{"formula": "La2Th5O13", "sg": "R3m, #160", "xc": "r2SCAN", "formation energy from the elements [eV/atom]": -4.03}